First-principles data

With DFT-r2SCAN, we obtain for Hf2S3(131) in C2/m a surface energy of 0.60 J/m2. With DFT-r2SCAN, we obtain for La3Ag4Al4 in Immm a formation energy of -0.37 eV/atom. Calculations on AlTeI in Pnma with r2SCAN+rVV10 yield a density of 4.38 g/cm³, an energy above competing phases of -35 meV/atom and a cohesive energy of 3.22 eV/atom. With r2SCAN+rVV10, we obtain for Ba2CaSb2 in P21/c (remark: with most of the surface rearranged) an elongation of the equilibrium shape of 1.03, a flatness of the equilibrium shape of 1.072, a share of the equilibrium shape on its main form of face of 25 %, a mean surface energy of the equilibrium shape of 0.60 J/m², a formation energy of a 5 nm particle of -1.079 eV per atom and a sphericity of the equilibrium shape of 0.95.